First-principles data

We ran r2SCAN meta-GGA on Ca3Mg2Al4Si4P2 (C2/m) and found that its cell volume per atom is 21.3 Å^3/atom.